DFT results

trigonal ordered AgIn₀.₅Ga₀.₅O₂ in P-3m1, No. 164 by HSE06 (remark: without LO-TO splitting) -> maximum zone-center phonon frequency (no LO-TO splitting) 675 cm⁻¹
orthorhombic TaRuZnNi in Pmmm, No. 47 by r2SCAN -> electron-phonon interaction constant lambda 0.360, electron MFP at room temperature 5.984 nm
monoclinic SnPtS₂Se₂ in C2/m, No. 12, +0.8% [001] uniaxial strain by PET-MAD-S 1.6+D3(BJ) (machine-learned potential) -> elastic strain energy 0.506 meV/atom, uniaxial stress σ (positive in tension) 0.905 GPa
cubic Zr₂MoAu in Fm-3m, No. 225 by HSE12s (remark: without LO-TO splitting) -> maximum zone-center phonon frequency (no LO-TO splitting) 194 cm⁻¹
trigonal ScAgTe₂ in P3m1, No. 156 by r2SCAN -> calculated direct band gap 1.245 eV
orthorhombic HfSnO₄ in Cmmm, No. 65, (001) biaxial strain, ε = -3% by r2SCAN -> elastic strain energy 27.43 meV/atom, mean in-plane normal stress in the tension-positive convention -11.95 GPa
trigonal AcScSeO₆ in P312, No. 149 by PBEsol (remark: without LO-TO splitting) -> maximum zone-center phonon frequency (no LO-TO splitting) 672 cm⁻¹
NaCaLaBr6 in P3, -2.25% biaxial strain in the (11-20) plane, other dimensions held by HSE06 -> calculated band-gap energy 4.93 eV
rhombohedral ordered Ge₀.₃₇₅Si₀.₆₂₅ in R3m, No. 160, +1.6% [0001] uniaxial strain by PBEsol -> cell volume per atom 21.2 Å³ per atom
Zr2P2O in C2/m, -1% biaxial strain in the (100) plane by SG4 -> density of electronic states g(E) within roughly 0.2 eV on either side of the Fermi level 0.181 states/eV per atom, elastic strain energy 2.833 meV/atom, mean in-plane normal stress in the tension-positive convention -2.400 GPa
chalcopyrite copper gallium telluride, -0.75% [001] uniaxial strain by MACE-MPA-0 (machine-learned potential) (remark: without LO-TO splitting) -> maximum zone-center phonon frequency (no LO-TO splitting) 192 cm⁻¹
monoclinic Y₆Si₃Te₂S in C2/m, No. 12 by MACE-MPA-0 (machine-learned potential) -> formation energy from the elements -1.17 eV/atom